Computed values

AuS in C2/m | r²SCAN+rVV10 | average vibrational frequency of the gold atoms: 96 cm^-1 | average vibrational frequency of the sulfur atoms: 297 cm^-1